Computed values

According to DFT (r2SCAN), NbFe₂Pt₉ in P4/mmm, tetragonal has a calculated band gap including spin-orbit coupling of 0.00 eV.
At the DFT (r2SCAN) level, ZrPd₉Au₂ in P4/mmm, tetragonal shows a calculated band gap including spin-orbit coupling of 0.00 eV.
According to DFT (r2SCAN), VWMoRu in F4̄3m, cubic has a calculated band gap including spin-orbit coupling of 0.00 eV.
According to hybrid DFT (HSE06), Y₆Bi₅Sb in C2/m, monoclinic has a calculated band gap including spin-orbit coupling of 0.00 eV.
According to DFT (r2SCAN), ThCu₄Au in F4̄3m, cubic has a calculated band gap including spin-orbit coupling of 0.00 eV.
According to DFT (r2SCAN), ordered Hf₁.₅Zr₀.₅N in C2/m, monoclinic has a calculated band gap including spin-orbit coupling of 0.00 eV.
According to hybrid DFT (HSE06), Rh₂SnTe in P2₁/c, monoclinic has a calculated band gap including spin-orbit coupling of 0.00 eV.
At the DFT (r2SCAN) level, Ca₂InSn₂ in P4/mbm, tetragonal shows a calculated band gap including spin-orbit coupling of 0.00 eV.
According to DFT (r2SCAN), Sr₂Au in Pnnm, orthorhombic has a calculated band gap including spin-orbit coupling of 0.00 eV.
According to DFT (r2SCAN), TaMoRhPt in Pmmm, orthorhombic has a calculated band gap including spin-orbit coupling of 0.00 eV.
According to DFT (r2SCAN), SrPt₄In₆ in I4̄2m, tetragonal has a calculated band gap including spin-orbit coupling of 0.00 eV.
At the DFT (r2SCAN) level, La₆Ir₃As in P2₁/m, monoclinic shows a calculated band gap including spin-orbit coupling of 0.00 eV.
According to DFT (r2SCAN), Ac₃GaSi₃ in Imm2, orthorhombic has a calculated band gap including spin-orbit coupling of 0.00 eV.
At the DFT (r2SCAN) level, La₄IrAg₃ in P4/mmm, tetragonal shows a calculated band gap including spin-orbit coupling of 0.00 eV.
According to DFT (r2SCAN), HfIrGa in P6̄2m, hexagonal has a calculated band gap including spin-orbit coupling of 0.00 eV.
According to DFT (r2SCAN), Mg₃Rh₂PtZn₃ in P6̄2m, hexagonal has a calculated band gap including spin-orbit coupling of 0.00 eV.